Computed values

According to r2SCAN meta-GGA, Bi₂ScO₄Br [P4/mmm, no. 123] has a density of 7.65 g/cm³, an energy above competing phases of 30 meV/atom and a cohesive energy of 4.73 eV/atom. At the r2SCAN meta-GGA level, ScMg₅Cu₃ [C222, no. 21] shows a volume of 18.1 Å³ per atom. According to r2SCAN meta-GGA, La₂CrReO₈ [P1̄, no. 2] has a volume of 12.8 Å³ per atom. According to r2SCAN meta-GGA, ScMn₆Sn₆ [P6/mmm, no. 191] has a volume of 19.0 Å³ per atom. At the r2SCAN meta-GGA level, Hg₃Au₂S₄ [Pban, no. 50] shows an energy of formation of -0.17 eV per atom. At the rev-vdW-DF2 level, Ti₂ZnH₂ [I4/mmm, no. 139] shows a net moment of 0.00 μB per atom. At the rev-vdW-DF2 level, TaMoSe [P4/nmm, no. 129] shows a density of 10.76 g/cm³, an energy above competing phases of 151 meV/atom and a states at Fermi level of 0.61 per eV per atom. According to DFT (PBE), RbFeBr₃ [Amm2, no. 38] has a net moment of 0.00 μB per atom.